revPBE run on niobium phosphide (NbP) (space group P6_3/mmc), wurtzite starting geometry (remark: doubtful: it includes the strain energy of another functional's geometry) finished: ΔE (vs. I41md phase) = 426.5 meV/atom